Computed values

GaP [F-43m, no. 216], shear plane (111), shear direction [1-10], remaining stresses zero by DFT-r2SCAN => small-strain shear modulus 48 GPa
TaN [P-62m], ε-phase structure, in shear on (01-10) along [0001], other stresses relaxed by DFT-r2SCAN => small-strain shear modulus 204 GPa